Computed values

## Ru substituting for Ni at the Σ5 (210)[001] symmetric tilt grain boundary in fluorite NiSi2, substituting on the most compressed Ni site, one solute atom per 1.30 nm²
DFT-r2SCAN results
remark: not checked against measurements
segregation energy from a substitutional site in bulk NiSi2 (negative if bound): 0.75 eV